DFT results

Q: What does HSE06 give for BaCaBi2O4I2 (Amm2) (+2% biaxial strain in the (001) plane)?
A: The computed electronic band gap is 3.8 eV.

Task: estimate the LDA result for MoAlB$_{4}$ (#191) (remark: without LO-TO splitting).
Answer: maximum zone-center phonon frequency (no LO-TO splitting) 912 cm-1

Q: What does TASK give for Ba2Mg4Se5S (C2)?
A: The computed electronic band gap is 3.0 eV.

Task: estimate the LDA result for Ba$_{2}$SrAs$_{2}$ (#164) (remark: doubtful: the gap is so narrow that the bands may be inverted).
Answer: hole effective mass (harmonic mean over directions) 0.260 m_0

Q: What does PBEsol give for MgNbPt$_{2}$ (#65)?
A: The mean atomic volume is 16 Å^3/atom.

Q: What does r²SCAN give for Ta$_{4}$Te$_{5}$Se$_{3}$ (#8) (remark: doubtful: it includes the strain energy of another functional's geometry)?
A: The heat of formation is -0.6 eV per atom.

Q: What does GFN1-xTB (tight binding) give for TiSe$_{2}$ (#60) (-2.4% biaxial strain parallel to (001), zero out-of-plane strain) (remark: doubtful: it relaxed to a cell whose proportions differ from the given one's by over 8%; without LO-TO splitting)?
A: The maximum zone-center phonon frequency (no LO-TO splitting) is 282 cm-1.

Q: What does GW (G0W0@HSE06) give for CsRbSn$_{2}$O$_{3}$ (#166) (at 3 gigapascals)?
A: The computed electronic band gap is 2.1 eV.

Task: estimate the r²SCAN result for CsSbCl$_{6}$ (#148) (biaxial ε$_{∥}$ = -2.4%, (0001) plane) (remark: without LO-TO splitting).
Answer: maximum zone-center phonon frequency (no LO-TO splitting) 327 cm-1

Q: What does r2SCAN+D4 give for Rb3SeO4H (P-43m)?
A: The computed electronic band gap is 2.7 eV.

Q: What does PBEsol give for WRu$_{4}$Al$_{3}$ (#47)?
A: The Debye temperature from elastic wave velocities is 478.0 K.

Q: What does LDA give for 2H-NbS$_{2}$ (#194) (biaxial ε$_{∥}$ = +1.2%, (0001) plane)?
A: The mean atomic volume is 18 Å^3/atom.

Q: What does PBEsol give for Be$_{3}$Zn$_{3}$Se$_{5}$Te (#156)?
A: The hole effective mass (harmonic mean over directions) is 0.303 m_0, the isotropic shear modulus μ (Hill approximation) is 34.06 GPa, the E$_{VRH}$ is 87.29 GPa, the elastic stiffness c11 is 111.0 GPa and the elastic stiffness c12 is 43.88 GPa.

Q: What does PBEsol give for TaNi$_{6}$Sn (#123)?
A: The mean density of states in a window of roughly ±0.2 eV centred on E$_{F}$ is 0.569 states/eV per atom, the isotropic shear modulus μ (Hill approximation) is 94.64 GPa, the E$_{VRH}$ is 247.2 GPa, the elastic stiffness c11 is 309.9 GPa, the elastic stiffness c12 is 165.7 GPa and the elastic stiffness c13 is 166.3 GPa.

Q: What does vdW-DF3-opt2 give for Cu2CdGeSe3Te (Cm) (+1% uniaxial strain along [010])?
A: The mean atomic volume is 25 Å^3/atom.

Task: estimate the r²SCAN result for Tl$_{3}$VO$_{4}$ (#44).
Answer: minimum optical phonon frequency ω$_{min}$ at the Γ point (imaginary modes negative) 24.06 cm-1, direction-averaged optical dielectric constant 5.202 and n$_{avg}$ (long-wavelength limit, mean over directions) 2.281